compound, case, theory, ¹⁴N isotropic hyperfine coupling constant [MHz], dipolar hyperfine coupling T of ¹⁴N (A∥ = A_iso + 2T) [MHz], e²Qq/h (¹⁴N) [MHz], atomic spin population (Voronoi partitioning) [electrons]
wurtzite aluminum nitride, "complex of a titanium atom occupying an aluminum lattice site and a magnesium atom occupying an aluminum lattice site, charge +1, spin 1/2, about Cs symmetry, nucleus: N with 4 Al at 1.89 to 1.90 Å, 2.9 Å from the atom with the most spin, mean of 2 alike", PBEsol on HSE06 geometries, 1.47, 3.08, 0.38, 0.059